formula	space group	method	result
Ca₂V₂O₇ (calcium pyrovanadate)	C2/m, monoclinic	HSE06, on the structure from r2SCAN	electronic permittivity in HSE06 3.30
KBa₃F₆	R3̄m, rhombohedral	DFT-r2SCAN	least plasma energy over polarisations 0.01 eV; share of sunlight that a flat surface absorbs 73 %
BaAg2Tl	Pmma	DFT-r2SCAN	net magnetic moment 0.00 μB/atom
ReCuAl	P4/nmm, tetragonal	r2SCAN+rVV10	spin polarisation of the current, negative for the minority spin 0.0 %; root-mean-square Fermi velocity 5.54 10⁵ m/s; lowest plasma frequency of any direction 1.58 eV; resistivity times mean free path 15.9 10⁻¹⁶ Ω m²; resistivity times mean free path, along the best axis 11.2 10⁻¹⁶ Ω m²; resistivity times mean free path, along the worst axis 96.1 10⁻¹⁶ Ω m²
Ca5Tl4F2	I4/mmm	r2SCAN+rVV10, from the Fermi surface	mean plasma frequency 4.93 eV
BiCdO₂I	Cmcm, orthorhombic	r2SCAN+D4	lowest optical vibration at Γ -28 cm⁻¹; highest vibration at Γ, with the longitudinal shift 574 cm⁻¹
NdNbO4	C2/c	DFT-r2SCAN	share of the positive part of the expansion at 300 K that modes with a negative Grüneisen parameter cancel, by r2SCAN 1 %
Li₄Zn₅Si₃	P6̄m2, hexagonal	r2SCAN+rVV10	net magnetic moment 0.00 μB/atom